Simulation summary

crystal	symmetry	system	method	minimum optical phonon frequency ω_min at the Γ point (imaginary modes negative) [1/cm]
HgZnS2	P63mc	+2.4% uniaxial strain along [11-20]	GGA-PBEsol	24.68